DFT results

We ran DD-r²SCAN on an aluminum-on-arsenic antisite (Al_As) in zinc-blende aluminum arsenide (F-43m) (spin-polarized, total moment 2 μB at charge state +2 and 3 μB at charge state +1) (remark: one charge is never the lowest (negative U); such values missed their lab check) and found that its effective phonon energy ħΩ in charge state +2, along the +2/+1 configuration coordinate is 14 meV, its E(q = +1, Req of q = +2) − E(q = +1, Req of q = +1) is 0.82 eV, its mean number of phonons emitted (Huang–Rhys factor) on relaxing in charge state +1 from the charge +2 geometry is 25, its effective phonon energy ħΩ in charge state +1, along the +2/+1 configuration coordinate is 32 meV and its photoluminescence linewidth at 0 K for recombination of a conduction-band electron with the defect in charge state +2 is 0.34 eV.
When a chlorine substitutional on oxygen (Cl_O) in cubic yttria (charge -1, spin 1, about C1 symmetry, nucleus: O with 4 Y at 2.23 to 2.28 Å, 6.76 Å from the atom with the most spin) is calculated with DD-PBE0 on HSE06 geometries, the ¹⁷O Fermi contact term is -8.41 MHz, the anisotropic ¹⁷O hyperfine coupling constant b (A∥ = a + 2b) is -1.90 MHz, the oxygen-17 quadrupole coupling constant (QCC) is -0.81 MHz and the spin-up minus spin-down electron count in the atom's Voronoi cell is 0.069 electrons.